ZrHfO4 in No. 65, point defect In(Zr); r²SCAN with HSE06 band edges (remark: a further charge may be stable; this method missed its lab check); upper limit of the stable charge-state range: 0.00 e; lowest stable defect charge state: -1 e
V_O with 2 added H near the a-HfO2/a-InGaZn4O7 interface, depth in a-InGaZn4O7 = 0.9 Å, relative to interface 2; r2SCAN meta-GGA (remark: one site in one model; shallow levels aren't counted; the passivant doesn't stay bonded at the defect; a nearby site is lower; a lower state of another sort isn't counted; includes a wider rearrangement of the stack); q(E_F = E_VBM), a-InGaZn4O7: 4 e; stable charge state with the Fermi level at the conduction band minimum of a-InGaZn4O7: 2 e
rock-salt TaC in Fm-3m, r2SCAN structure; r2SCAN meta-GGA; average carrier speed at the Fermi level: 10.2 ×10⁵ m/s
amorphous WO3 with 4.1 OH/nm² (model of the native oxide on W), reaction [C2H3O2]* + Ru(tmm)(CO)3 → [C2H3O2]Ru(tmm)(CO)2* + CO (Ru(tmm)(CO)3 = tricarbonyl(trimethylenemethane)ruthenium) at a full inhibitor layer of acetic acid (bound by AcOH + OH* → C2H3O2* + H2O; 3.4 per nm²), less one molecule per cell,, supercell area 1.46 nm², p_gas = 10 Pa; transition-state theory on rev-vdW-DF2//r²SCAN+rVV10 (remark: not checked against measurements; an unconfirmed saddle; one patch of a glass that a learned potential made; with estimated vibrations); log10 of the site-normalized net reaction rate in s⁻¹ at 150 °C, with competing channels neglected: -17.4; log10 of the site-normalized net reaction rate in s⁻¹ at 250 °C, with competing channels neglected: -14.2; log10 of the site-normalized net reaction rate in s⁻¹ at 350 °C, with competing channels neglected: -12.0
a-InGaZnO (In:Ga:Zn = 1:2:1), O atom (bonded to 1 In, 1 Ga and 2 Zn at 1.91 to 2.27 Å), pristine structure from quench run 3; r2SCAN meta-GGA (remark: such values missed their lab check; a learned potential made the glass); ¹⁷O quadrupolar coupling constant C_Q: 3.57 MHz; electric-field-gradient (EFG) asymmetry η: 0.24
gas-phase reaction MoOF4 + NH3 → MoOF3(NH2) + HF; ωB97M(2)//PBE0-D3(BJ) (remark: not checked against measurements); 298 K reaction enthalpy: 51.9 kJ/mol
Nb in No. 229, freestanding NW (wire axis ∥ [111], D = 1.24 nm), 19 atoms per period; r2SCAN meta-GGA (remark: magnetic here, unlike the bulk, perhaps spuriously; functionals differ widely on its moments); N(E_F): 1.04 states/(eV atom)
isolated neutral P–In atom pair, ΔE = E_pair − ΣE_atom, lowest electronic state identified; scalar-relativistic ωB97M-V (remark: not checked against measurements); pair interaction energy at an interatomic distance of 1.2 Å: 46.95 eV; pair interaction energy at an interatomic distance of 1.3 Å: 30.90 eV; pair interaction energy at an interatomic distance of 1.4 Å: 20.16 eV; pair interaction energy at an interatomic distance of 1.5 Å: 12.85 eV; pair interaction energy at an interatomic distance of 1.6 Å: 7.852 eV; pair interaction energy at an interatomic distance of 1.8 Å: 2.236 eV
Al2Y in Fd-3m, 0.2 at.% excess Y; PBEsol + transition-state theory with r²SCAN vibrations (remark: the same calculation in r2SCAN missed its lab check on diffusion in compounds; a lower path may exist); Arrhenius activation energy of the Al net-transport diffusion coefficient (not the tracer one) at 300 °C: 1.90 eV; lg D of Al at 100 °C, mass-transport diffusivity rather than tracer diffusivity, D in cm² s⁻¹: -28.0; lg D of Al at 300 °C, mass-transport diffusivity rather than tracer diffusivity, D in cm² s⁻¹: -19.1; lg D of Al at 400 °C, mass-transport diffusivity rather than tracer diffusivity, D in cm² s⁻¹: -16.6
N–O bond breaking in NO* to yield N* and O* on Si-terminated IrSi(011) (crystal axes b < a < c); harmonic transition-state theory on r²SCAN+rVV10//rev-vdW-DF2 (remark: the same calculation in rev-vdW-DF2 missed its lab check on barriers); log10 of the forward rate constant in s⁻¹ at 200 °C: 10.2; log10 of the forward rate constant in s⁻¹ at 300 °C: 10.7; log10 of the forward rate constant in s⁻¹ at 400 °C: 11.1; log10 of the reverse reaction rate per site in s⁻¹ at unit coverages and 300 °C: 1.0
gaseous Rh(EtCp)(C2H4)2, name: (ethylcyclopentadienyl)bis(ethylene)rhodium; binary-encounter-Bethe (BEB) theory on Hartree-Fock orbitals with an ωB97M-V threshold (remark: not checked against measurements; Hartree-Fock's electronic state may differ from DFT's); ionization rate constant K_iz for Maxwellian electrons at T_e = 2 eV: 1.3e-15 m³/s; ionization rate constant K_iz for Maxwellian electrons at T_e = 3 eV: 8.2e-15 m³/s; ionization rate constant K_iz for Maxwellian electrons at T_e = 5 eV: 4.6e-14 m³/s; ionization rate constant K_iz for Maxwellian electrons at T_e = 10 eV: 2.2e-13 m³/s
isolated neutral Si–Tc atom pair, ΔE = E_pair − ΣE_atom, lowest electronic state identified; scalar-relativistic PBE0 (remark: not checked against measurements); pair interaction energy at an interatomic distance of 0.2 Å: 10926.3 eV; pair interaction energy at an interatomic distance of 0.25 Å: 6691.0 eV; pair interaction energy at an interatomic distance of 0.3 Å: 4377.4 eV; pair interaction energy at an interatomic distance of 0.35 Å: 3034.8 eV; pair interaction energy at an interatomic distance of 0.4 Å: 2182.3 eV; pair interaction energy at an interatomic distance of 0.45 Å: 1567.5 eV